DFT results

When interstitial O near the a-Hf0.5Zr0.5O2/a-SiO2 interface (4.0 Å from interface 1 inside amorphous Hf0.5Zr0.5O2, coordinated by 3 Hf + 1 O in the +2 charge state and by 1 Hf + 1 Si in the -2 state) is calculated with TASK (remark: one site in one model; shallow levels aren't counted; includes a wider rearrangement of the stack; a charge that is stable in HSE06 wasn't tried in r2SCAN; the defect moves or rebonds away from this site; its depth differs with its charge), the thermodynamically stable charge state with E_F at the valence band maximum of amorphous Hf0.5Zr0.5O2 is 0.00 e and the stable charge state with the Fermi level at the conduction band minimum of a-Hf0.5Zr0.5O2 is -2 e.